Q: What does r2SCAN give for substitutional W on the Rh site at the Σ3 (111)[1-10] symmetric tilt grain boundary of CsCl-type RhAl (one solute per 0.61 nm² of boundary area) (remark: not checked against measurements; the fracture surfaces are metastable)?
A: The solute-induced change in the work of separation per solute atom in the Rice-Wang model, solute staying where cleavage leaves it (negative = embrittling) is 0.75 eV, the Δ(2γ_int), solute left at its as-cleaved site is 0.20 J m⁻² and the E_seg^FS (substitutional in bulk RhAl → as-cleaved surface site, negative = bound) is -0.11 eV.

Task: estimate the LAK + Landauer transport result for the P-doped Σ3 (111)[1-10] coherent twin grain boundary of fcc Cu (dopant on Cu site, 6.02 dopant atoms/nm²) (remark: the same calculation in r2SCAN missed its lab check on pure metals' clean boundaries; the solute hardly binds there; the solute's site lies off the boundary plane; may not be converged).
Answer: excess specific resistance relative to the clean boundary 0.32 fΩ m², specific resistance (resistance × area) 0.346 fΩ m², average electron reflection coefficient 27.8 % and Landauer conductance per unit area 0.8047 ×10¹⁵ S/m²